monoclinic Pb2Cd2RbCs3 (Pm, no. 6), neutral Cs vacancy (VCs) (site 3 of 3), 32-atom cell | BLYP | net spin magnetisation per cell 0.998 μB | maximum spin magnetic moment on a single atom 0.051 μB